DFT results

- GeSi<sub>7</sub>O<sub>16</sub> (Cmmm, No. 65), temperature: 300: r2SCAN lattice contribution to the c-axis thermal conductivity at 300 K from Boltzmann transport theory at the r2SCAN level 77.00 W m-1 K-1
- Sn<sub>5</sub>Sb<sub>6</sub> (R-3m, No. 166): r2SCAN signed spin polarisation of the current (majority +, minority −) 0.00 %, minimum plasma energy ħω_p over all directions 6.20 eV, largest principal plasma frequency 6.42 eV, ρ<sub>0λ</sub> 13.4 10⁻¹⁶ Ω m², resistivity–mean free path product along the most favorable axis 13.2 10⁻¹⁶ Ω m², resistivity times electron mean free path along the axis where the product is largest 13.9 10⁻¹⁶ Ω m²
- BaAu<sub>2</sub>O<sub>2</sub> (I4<sub>1</sub>/amd, No. 141): r2SCAN mean atomic volume 19 Å³ per atom
- Al<sub>2</sub>SiSe (I-42d, No. 122): r2SCAN shear modulus G 36 GPa, E 91 GPa
- LaYB4C4 (P4/mbm): r2SCAN transparency bandwidth above the lowest plasmon energy 0.00 eV, width of the hyperbolic energy window 0.00 eV, C* 8, CIE 1976 lightness (L*) 56, color coordinate a* 8, CIELAB b* 2
- IrAlSi<sub>6</sub> (R-3m, No. 166): r2SCAN shear modulus G 51 GPa, E 131 GPa
- ZnBe<sub>7</sub>O<sub>8</sub> (P-4m2, No. 115), temperature: 300: Boltzmann equation in r2SCAN average lattice thermal conductivity at 300 K (r2SCAN) 81.8 W m-1 K-1, smallest eigenvalue of the κ<sub>L</sub> tensor at 300 K (r2SCAN-BTE) 18.89 W m-1 K-1, max/min LTC anisotropy at 300 K (DFT-r2SCAN + BTE) 6.00, mean relative phonon linewidth at 300 K (BTE, r2SCAN) 0.36 %, coherence fraction κ<sub>C</sub>/(κ<sub>P</sub> + κ<sub>C</sub>) at 300 K from r2SCAN BTE calculations 0.49 %
- ZnBeS<sub>2</sub> (P-4m2, No. 115): HSE06 formation energy -1.0 eV per atom
- BiSb3 (R-3m): r2SCAN mass density 7.24 g cm⁻³, E<sub>hull</sub> (compound itself excluded from the hull) 14 meV atom⁻¹, E<sub>coh</sub> per atom 2.47 eV per atom, D(E<sub>F</sub>) 0.082 per eV per atom
- Ti<sub>3</sub>P<sub>2</sub>Se (P6<sub>3</sub>/mmc, No. 194): r2SCAN shear modulus G 85 GPa, E 209 GPa
- MgAg3 (Pmmn): r2SCAN compression modulus 89 GPa
- BeB<sub>2</sub>O<sub>4</sub> (Pna2<sub>1</sub>, No. 33): r2SCAN net magnetization 0.0 μB/atom
- Mg<sub>2</sub>Sn<sub>2</sub>As<sub>3</sub>P (C2, No. 5): r2SCAN+rVV10 shear modulus G 26 GPa, E 67 GPa
- Y<sub>3</sub>GeS<sub>2</sub> (P3<sub>1</sub>12, No. 151): r2SCAN principal plasma energy ratio ħω_p,mid/ħω_p,max 1, solar-weighted absorptance of a planar surface 60 %, light transmittance τ<sub>v</sub> of a layer of thickness 10 nm under daylight illumination 51 %, Q<sub>LSP</sub> (−ε′/ε″) at 633 nm 0.00, reflectivity R(λ = 633 nm) 29 %, 633 nm reflectivity contrast between light polarizations 2 points
- TiSCl (Pmmn, No. 59): rev-vdW-DF2 mean atomic volume 19 Å³ per atom
- NaMgGeTe<sub>3</sub> (P-31m, No. 162): HSE06 calculated direct gap E<sub>g</sub>^dir 2.06 eV